Calculated properties

compound; symmetry; observed; functional; elastic Debye temperature [K]
SrLaZnNbO6; P1; -; GGA-PBEsol; 428.9
GaP; Cmc2_1, No. 36; GaP (F-43m): Debye temperature = 446 K (300 K); PET-OMAD-S (machine-learned potential); 397.5
ScZrP2; P4/mmm, No. 123; -; BEEF-vdW; 509.7
HgAlAsSe; R3m, No. 160; -; PBEsol+D3(BJ); 222.3
SrYAuSe3; Cmcm, No. 63; -; PET-OMAD-S (machine-learned potential); 184.1
Cu2ZnSnSe2Te2; Fmm2, No. 42; -; GGA-PBEsol; 224.4
MgZn5O6; P31m; -; GGA-PBEsol; 411.6
SrLa2S2H4; I4/mmm, No. 139; -; PBEsol+D3(BJ)+SOC; 404.3